Simulation summary

Q: What does r2SCAN + SOC give for AgBr2SSb (Cmcm)?
A: The hole-band spin splitting is 0.00 meV, the valence-band spin-splitting constant is 0.00 eV Å, the spin-orbit-induced spin splitting in the conduction band is 0.00 meV and the coefficient α of the linear-in-k spin splitting in the conduction band is 0.00 eV Å.

Q: What does r2SCAN + SOC give for Cl6InNa5 (C2/m)?
A: The hole-band spin splitting is 0.00 meV, the valence-band spin-splitting constant is 0.00 eV Å, the spin-orbit-induced spin splitting in the conduction band is 0.00 meV and the coefficient α of the linear-in-k spin splitting in the conduction band is 0.00 eV Å.

Q: What does r2SCAN + SOC give for Sr2LaBiO6 (C2/m)?
A: The hole-band spin splitting is 0.00 meV, the valence-band spin-splitting constant is 0.00 eV Å, the spin-orbit-induced spin splitting in the conduction band is 0.00 meV and the coefficient α of the linear-in-k spin splitting in the conduction band is 0.00 eV Å.

Q: What does r2SCAN + SOC give for BaF8K2Pb (P2/m)?
A: The hole-band spin splitting is 0.00 meV, the valence-band spin-splitting constant is 0.00 eV Å, the spin-orbit-induced spin splitting in the conduction band is 0.00 meV and the coefficient α of the linear-in-k spin splitting in the conduction band is 0.00 eV Å.

Task: estimate the r2SCAN + SOC result for I3InK2 (Immm).
Answer: hole-band spin splitting 0.00 meV, valence-band spin-splitting constant 0.00 eV Å, spin-orbit-induced spin splitting in the conduction band 0.00 meV and coefficient α of the linear-in-k spin splitting in the conduction band 0.00 eV Å

Q: What does r2SCAN + SOC give for C20H16N2O8 (P-1)?
A: The hole-band spin splitting is 0.00 meV, the valence-band spin-splitting constant is 0.00 eV Å, the spin-orbit-induced spin splitting in the conduction band is 0.00 meV and the coefficient α of the linear-in-k spin splitting in the conduction band is 0.00 eV Å.

Task: estimate the r2SCAN + SOC result for Ba2La2MgO12Ti3 (P-3).
Answer: hole-band spin splitting 0.00 meV, valence-band spin-splitting constant 0.00 eV Å, spin-orbit-induced spin splitting in the conduction band 0.00 meV and coefficient α of the linear-in-k spin splitting in the conduction band 0.00 eV Å

Q: What does r2SCAN + SOC give for Cl8H2INa (C2/m)?
A: The hole-band spin splitting is 0.00 meV, the valence-band spin-splitting constant is 0.00 eV Å, the spin-orbit-induced spin splitting in the conduction band is 0.00 meV and the coefficient α of the linear-in-k spin splitting in the conduction band is 0.00 eV Å.

Q: What does r2SCAN + SOC give for GaNaP2Se6 (P-31c)?
A: The hole-band spin splitting is 0.00 meV, the valence-band spin-splitting constant is 0.00 eV Å, the spin-orbit-induced spin splitting in the conduction band is 0.00 meV and the coefficient α of the linear-in-k spin splitting in the conduction band is 0.00 eV Å.

Task: estimate the r2SCAN + SOC result for BrClSeSn2 (P2/c).
Answer: hole-band spin splitting 0.00 meV, valence-band spin-splitting constant 0.00 eV Å, spin-orbit-induced spin splitting in the conduction band 0.00 meV and coefficient α of the linear-in-k spin splitting in the conduction band 0.00 eV Å

Task: estimate the r2SCAN + SOC result for Ca3LiO6Sb (R-3c).
Answer: hole-band spin splitting 0.00 meV, valence-band spin-splitting constant 0.00 eV Å, spin-orbit-induced spin splitting in the conduction band 0.00 meV and coefficient α of the linear-in-k spin splitting in the conduction band 0.00 eV Å

Q: What does r2SCAN + SOC give for C18H38N4O8 (P-1)?
A: The hole-band spin splitting is 0.00 meV, the valence-band spin-splitting constant is 0.00 eV Å, the spin-orbit-induced spin splitting in the conduction band is 0.00 meV and the coefficient α of the linear-in-k spin splitting in the conduction band is 0.00 eV Å.

Q: What does r2SCAN + SOC give for HKSe (P2_1/m)?
A: The hole-band spin splitting is 0.00 meV, the valence-band spin-splitting constant is 0.00 eV Å, the spin-orbit-induced spin splitting in the conduction band is 0.00 meV and the coefficient α of the linear-in-k spin splitting in the conduction band is 0.00 eV Å.

Task: estimate the r2SCAN + SOC result for Se3TeZr2 (Cc).
Answer: hole-band spin splitting 0.00 meV, spin-orbit-induced spin splitting in the conduction band 0.00 meV and coefficient α of the linear-in-k spin splitting in the conduction band 0.06 eV Å

Q: What does r2SCAN + SOC give for Ba2O3Sr (Immm)?
A: The hole-band spin splitting is 0.00 meV, the valence-band spin-splitting constant is 0.00 eV Å, the spin-orbit-induced spin splitting in the conduction band is 0.00 meV and the coefficient α of the linear-in-k spin splitting in the conduction band is 0.00 eV Å.

Task: estimate the r2SCAN + SOC result for C6H11BrO2 (P2_1/c).
Answer: hole-band spin splitting 0.00 meV, valence-band spin-splitting constant 0.00 eV Å, spin-orbit-induced spin splitting in the conduction band 0.00 meV and coefficient α of the linear-in-k spin splitting in the conduction band 0.00 eV Å

Q: What does r2SCAN + SOC give for BCs2KO3 (C2)?
A: The hole-band spin splitting is 0.00 meV and the spin-orbit-induced spin splitting in the conduction band is 0.00 meV.

Task: estimate the r2SCAN + SOC result for C2IKN2 (C2/m).
Answer: hole-band spin splitting 0.00 meV, valence-band spin-splitting constant 0.00 eV Å, spin-orbit-induced spin splitting in the conduction band 0.00 meV and coefficient α of the linear-in-k spin splitting in the conduction band 0.00 eV Å

Q: What does r2SCAN + SOC give for Br6CsRb2Y (P2_1/c)?
A: The hole-band spin splitting is 0.00 meV, the valence-band spin-splitting constant is 0.00 eV Å, the spin-orbit-induced spin splitting in the conduction band is 0.00 meV and the coefficient α of the linear-in-k spin splitting in the conduction band is 0.00 eV Å.

Q: What does r2SCAN + SOC give for GeRhTe (Pbca)?
A: The hole-band spin splitting is 0.00 meV, the valence-band spin-splitting constant is 0.00 eV Å, the spin-orbit-induced spin splitting in the conduction band is 0.00 meV and the coefficient α of the linear-in-k spin splitting in the conduction band is 0.00 eV Å.

Q: What does r2SCAN + SOC give for NaLaSeS (R3m)?
A: The hole-band spin splitting is 35 meV and the spin-orbit-induced spin splitting in the conduction band is 0.00 meV.

Task: estimate the r2SCAN + SOC result for bismuthinite (Bi2S3) (Pnma).
Answer: hole-band spin splitting 0.00 meV, valence-band spin-splitting constant 0.00 eV Å, spin-orbit-induced spin splitting in the conduction band 0.00 meV and coefficient α of the linear-in-k spin splitting in the conduction band 0.00 eV Å

Task: estimate the r2SCAN + SOC result for CaNiO3 (P6_3mc).
Answer: hole-band spin splitting 0.00 meV and spin-orbit-induced spin splitting in the conduction band 0.00 meV

Task: estimate the r2SCAN + SOC result for PbSiH2F8 (C2/m).
Answer: hole-band spin splitting 0.00 meV, valence-band spin-splitting constant 0.00 eV Å, spin-orbit-induced spin splitting in the conduction band 0.00 meV and coefficient α of the linear-in-k spin splitting in the conduction band 0.00 eV Å

Task: estimate the r2SCAN + SOC result for HfO6Pb2Ti (I4mm).
Answer: hole-band spin splitting 12 meV, valence-band spin-splitting constant 0.38 eV Å, spin-orbit-induced spin splitting in the conduction band 24 meV and coefficient α of the linear-in-k spin splitting in the conduction band 0.46 eV Å

Task: estimate the r2SCAN + SOC result for AcK2ScTe4 (P2/m).
Answer: hole-band spin splitting 0.00 meV, valence-band spin-splitting constant 0.00 eV Å, spin-orbit-induced spin splitting in the conduction band 0.00 meV and coefficient α of the linear-in-k spin splitting in the conduction band 0.00 eV Å

Q: What does r2SCAN + SOC give for Cs2ZrBr5Cl (I4mm)?
A: The hole-band spin splitting is 0.00 meV, the valence-band spin-splitting constant is 0.06 eV Å and the spin-orbit-induced spin splitting in the conduction band is 0.00 meV.

Task: estimate the r2SCAN + SOC result for Al2H9Rb3 (P6_3/mmc).
Answer: hole-band spin splitting 0.00 meV, valence-band spin-splitting constant 0.00 eV Å, spin-orbit-induced spin splitting in the conduction band 0.00 meV and coefficient α of the linear-in-k spin splitting in the conduction band 0.00 eV Å

Task: estimate the r2SCAN + SOC result for Ba2MgBiAs (Cmc21).
Answer: hole-band spin splitting 29 meV, valence-band spin-splitting constant 0.52 eV Å, spin-orbit-induced spin splitting in the conduction band 24 meV and coefficient α of the linear-in-k spin splitting in the conduction band 0.67 eV Å

Task: estimate the r2SCAN + SOC result for BiCa2LuO6 (P2_1/c).
Answer: hole-band spin splitting 0.00 meV, valence-band spin-splitting constant 0.00 eV Å, spin-orbit-induced spin splitting in the conduction band 0.00 meV and coefficient α of the linear-in-k spin splitting in the conduction band 0.00 eV Å

Task: estimate the r2SCAN + SOC result for AgAsNa2Se4 (I-4).
Answer: hole-band spin splitting 20 meV, spin-orbit-induced spin splitting in the conduction band 18 meV and coefficient α of the linear-in-k spin splitting in the conduction band 0.11 eV Å

Task: estimate the r2SCAN + SOC result for C10H18CaO5 (P-1).
Answer: hole-band spin splitting 0.00 meV, valence-band spin-splitting constant 0.00 eV Å, spin-orbit-induced spin splitting in the conduction band 0.00 meV and coefficient α of the linear-in-k spin splitting in the conduction band 0.00 eV Å